Simulation summary

DFT-r2SCAN predicts that Pr2Co2SiC (No. 71) (remark: The state that began with all its spins parallel has moments of quite other sizes, and lies 18 meV per spin above this order in r2SCAN, which is far less than in the model. So its spins don't follow the model, and none of these values can be relied on) has a Curie–Weiss temperature excluding 4f moments of -75 K.